Li2PdIn (F-43m) was studied in r2SCAN + Boltzmann transport (remark: this method missed its lab check), where its phonon contribution to the electrical resistivity at 295 K equals 8.30 μΩ-cm, its phonon contribution to the electrical resistivity at 373 K equals 10.7 μΩ-cm and its phonon contribution to the electrical resistivity at 673 K equals 19.8 μΩ-cm.
CrB-type vanadium monoboride was studied in RPBE + Boltzmann transport (remark: the same calculation in r2SCAN missed its lab check), where its ρ_a(295 K), phonon-limited equals 13.8 μΩ-cm, its electron-phonon resistivity at 295 K along [010] equals 9.04 μΩ-cm, its phonon-limited electrical resistivity along c at 295 K equals 9.20 μΩ-cm and its orientationally averaged phonon-limited resistivity at 295 K equals 10.3 μΩ-cm.
LuRh3B2 (P6/mmm) was studied in r2SCAN + Boltzmann transport (remark: this method missed its lab check; the mean free path is too short for Boltzmann transport to be reliable), where its ρ_a(295 K), phonon-limited equals 87.6 μΩ-cm, its phonon-limited electrical resistivity along c at 295 K equals 15.9 μΩ-cm and its orientationally averaged phonon-limited resistivity at 295 K equals 35.0 μΩ-cm.
Within RPBE + Boltzmann transport with electron-phonon scattering, L12 MgAg3 (remark: the same calculation in r2SCAN missed its lab check) is found to have a phonon contribution to the electrical resistivity at 295 K of 3.27 μΩ-cm and a phonon-limited electron mean free path at 295 K, calculated as ρλ divided by the phonon-limited resistivity of 27.2 nm.
Within PBEsol + Boltzmann transport, D022-TiGa3 (I4/mmm) (remark: the same calculation in r2SCAN missed its lab check) is found to have a ρ_a(295 K), phonon-limited of 11.1 μΩ-cm, a phonon-limited electrical resistivity along c at 295 K of 12.4 μΩ-cm and an orientationally averaged phonon-limited resistivity at 295 K of 11.5 μΩ-cm.
L12 TiPt3 (Pm-3m) was studied in RPBE + Boltzmann transport with electron-phonon scattering (remark: the same calculation in r2SCAN missed its lab check), where its phonon contribution to the electrical resistivity at 295 K equals 14.7 μΩ-cm and its phonon-limited electron mean free path at 295 K, calculated as ρλ divided by the phonon-limited resistivity equals 26.9 nm.
Within RPBE + Boltzmann transport with electron-phonon scattering, Ti2Ag (I4/mmm) (remark: the same calculation in r2SCAN missed its lab check) is found to have a ρ_a(295 K), phonon-limited of 30.1 μΩ-cm, a phonon-limited electrical resistivity along c at 295 K of 20.7 μΩ-cm, a 295 K lattice-scattering resistivity ρ_ph (harmonic mean over the three principal axes) of 26.1 μΩ-cm and a phonon-limited electron mean free path at 295 K, calculated as ρλ divided by the phonon-limited resistivity of 5.46 nm.
LiPdIn2 (Fm-3m) was studied in PBEsol + Boltzmann transport with electron-phonon scattering (remark: the same calculation in r2SCAN missed its lab check), where its phonon contribution to the electrical resistivity at 295 K equals 9.85 μΩ-cm and its phonon-limited electron mean free path at 295 K, calculated as ρλ divided by the phonon-limited resistivity equals 12.2 nm.
strontium digallide (SrGa2) (P6/mmm) was studied in PBEsol + Boltzmann transport with electron-phonon scattering (remark: the same calculation in r2SCAN missed its lab check), where its ρ_a(295 K), phonon-limited equals 24.4 μΩ-cm, its phonon-limited electrical resistivity along c at 295 K equals 55.9 μΩ-cm, its 295 K lattice-scattering resistivity ρ_ph (harmonic mean over the three principal axes) equals 30.0 μΩ-cm and its phonon-limited electron mean free path at 295 K, calculated as ρλ divided by the phonon-limited resistivity equals 6.45 nm.
NiB (Cmcm) was studied in r2SCAN + Boltzmann transport (remark: this method missed its lab check), where its ρ_a(295 K), phonon-limited equals 11.6 μΩ-cm, its electron-phonon resistivity at 295 K along [010] equals 9.34 μΩ-cm, its phonon-limited electrical resistivity along c at 295 K equals 8.17 μΩ-cm and its orientationally averaged phonon-limited resistivity at 295 K equals 9.51 μΩ-cm.
LaNi (Cmcm) (lattice constants a < c < b) was studied in PBEsol + Boltzmann transport with electron-phonon scattering (remark: the same calculation in r2SCAN missed its lab check), where its ρ_a(295 K), phonon-limited equals 29.4 μΩ-cm, its electron-phonon resistivity at 295 K along [010] equals 59.2 μΩ-cm, its phonon-limited electrical resistivity along c at 295 K equals 25.3 μΩ-cm, its 295 K lattice-scattering resistivity ρ_ph (harmonic mean over the three principal axes) equals 33.2 μΩ-cm and its phonon-limited electron mean free path at 295 K, calculated as ρλ divided by the phonon-limited resistivity equals 3.37 nm.
HfOs (Pm-3m) was studied in RPBE + Boltzmann transport with electron-phonon scattering (remark: the same calculation in r2SCAN missed its lab check), where its phonon contribution to the electrical resistivity at 295 K equals 4.27 μΩ-cm and its phonon-limited electron mean free path at 295 K, calculated as ρλ divided by the phonon-limited resistivity equals 63.8 nm.
NiAs-type PtBi (P63/mmc) was studied in RPBE + Boltzmann transport with electron-phonon scattering (remark: the same calculation in r2SCAN missed its lab check), where its ρ_a(295 K), phonon-limited equals 11.1 μΩ-cm, its phonon-limited electrical resistivity along c at 295 K equals 16.5 μΩ-cm, its 295 K lattice-scattering resistivity ρ_ph (harmonic mean over the three principal axes) equals 12.5 μΩ-cm and its phonon-limited electron mean free path at 295 K, calculated as ρλ divided by the phonon-limited resistivity equals 8.11 nm.
CuAu3 (Pm-3m) was studied in r2SCAN + Boltzmann transport with electron-phonon scattering (remark: this method missed its lab check), where its phonon contribution to the electrical resistivity at 295 K equals 4.93 μΩ-cm and its phonon-limited electron mean free path at 295 K, calculated as ρλ divided by the phonon-limited resistivity equals 20.7 nm.
NbGa3 (I4/mmm) was studied in PBEsol + Boltzmann transport with electron-phonon scattering (remark: the same calculation in r2SCAN missed its lab check), where its ρ_a(295 K), phonon-limited equals 23.8 μΩ-cm, its phonon-limited electrical resistivity along c at 295 K equals 23.3 μΩ-cm, its 295 K lattice-scattering resistivity ρ_ph (harmonic mean over the three principal axes) equals 23.7 μΩ-cm and its phonon-limited electron mean free path at 295 K, calculated as ρλ divided by the phonon-limited resistivity equals 19.8 nm.
cubic Laves phase Al2La (Fd-3m) was studied in PBEsol + Boltzmann transport (remark: the same calculation in r2SCAN missed its lab check; the mean free path is too short for Boltzmann transport to be reliable), where its phonon contribution to the electrical resistivity at 295 K equals 49.9 μΩ-cm, its phonon contribution to the electrical resistivity at 373 K equals 63.5 μΩ-cm and its phonon contribution to the electrical resistivity at 673 K equals 109 μΩ-cm.